Computed values

formula, symmetry, system, theory, remark, result
L21 Co₂MnAl, -, "V_Co× center, Co-rich regime", DFT-r2SCAN, -, formation energy of the unrelaxed defect 1.79 eV; change in total magnetic moment 2 Bohr magnetons
barium zirconium borate, R3̄, K_Ba center, r2SCAN with HSE06 band edges, further charges may be stable, zero-phonon energy for electron capture at a centre of charge 0 4.88 eV; reorganization energy for electron capture by the q = 0 defect 1.33 eV; average phonon energy for electron capture in charge state 0 79 meV; Huang–Rhys factor (lower bound) for electron capture in the 0 charge state 16.8; classical barrier for nonradiative electron capture in the 0 charge state 2.36 eV; luminescence peak if a centre of charge 0 captures an electron radiatively 3.54 eV
Ca2Ir2In, Immm, "(101) surface, ending in In over Ca", DFT-r2SCAN, -, WF 3.75 eV
Rb3W2Cl9, P63/mmc, "(0001) surface, ending in Rb over 3 Cl, from the bulk band edges", r2SCAN+U+rVV10, -, electron affinity 2.00 eV
Mg₆GeO₈, Fm3̄m, electron self-trapping, DFT-r2SCAN, -, self-trapping energy 0.09 eV; trap level below the conduction band edge 1.87 eV; structural distortion energy ΔE_dist 1.78 eV
Ir₃Si₂, P3̄m1, "V_Ir× center, 1a site (0, 0, 0), Ir-rich conditions", DFT-r2SCAN, -, formation energy of the unrelaxed defect 2.30 eV; change in total magnetic moment 0.0 Bohr magnetons
Ti₃Rh₅, Pbam, "(201)-oriented surface, terminated by TiRh over Rh", DFT-r2SCAN, -, outward relaxation of surface Ti atoms relative to the slab center -0.11 angstrom; outward relaxation of surface Rh atoms relative to the slab center -0.11 angstrom
δ-tungsten mononitride, -, isolated Rh solute atom, DFT-r2SCAN, it replaces W, solution energy E_sol at solute saturation 0.23 eV; relaxation volume ΔV_rel 1.9 Å³ per solute atom
ZnSn₃Sb₄, R3m, -, r2SCAN+rVV10, -, E_exf per unit area 11.2 meV/Å^2; exfoliation energy per atom 24 meV/atom; exfoliation energy for a more favorable stacking order 34.3 meV/Å^2; monolayer density of states at the Fermi level 0.18 per eV per atom; single-layer band overlap 0.39 eV
sphalerite zinc selenide, -, V_Zn-V_Zn pair, DFT-HSE06, v_Zn–v_Zn(0) can rearrange into a lower defect; the host may rearrange around v_Zn–v_Zn(0); v_Zn–v_Zn can rearrange into a lower defect, binding energy (positive means attraction) for (V_Zn–V_Zn)× from V_Zn× + V_Zn× 1.40 eV
SrZn₂F₆, P3̄1m, "(112̄0)-oriented surface, terminated by 2 F over F, from the bulk band edges", DFT-r2SCAN, -, ionization energy 8.36 eV
NbVO₅, Pnma, "v_O center, on the 4a site, fractional coordinates 0, 0, 0", DFT-HSE06, "further charges may be stable; The perfect crystal gains by a distortion that a defect or a carrier set off in another calculation, so it is probably unstable at 0 K, and these numbers are for the undistorted form", double donor level (2+/1+) above E_v 3.08 eV; double donor level (2+/1+) below E_c 0.18 eV